Simulation summary

| Formula | Symmetry | System | Theory | E$_{surf}$ [J/m²] |
|---|---|---|---|---|
| WRuNiSi$_3$ (tungsten ruthenium nickel silicide) | R3m, no. 160 | (11$\bar{2}$0) face, slab thickness = 5.8 Å | MACE-MPA-0 (machine-learned potential) | 1.63 |